DFT results

Task: estimate the PET-OMat-S (machine-learned potential) result for Hf4C3 [Fmmm].
Answer: mean atomic volume 14.2 Å³/atom

Task: estimate the PET-OMat-S (machine-learned potential) result for the B32 lithium aluminide(110) surface (thickness t = 15.7 Å).
Answer: surface energy γ 0.72 J m⁻²

Task: estimate the GGA-PBEsol result for the Ni₃Sn₂Sb₂(001) surface [C2/m] (thickness t = 10.2 Å).
Answer: WF 4.46 eV

Task: estimate the MACE-MPA-0 (machine-learned potential) result for the cubic cadmium sulfide(110) surface [F4̄3m] (thickness t = 4.2 Å).
Answer: surface energy γ 0.26 J m⁻²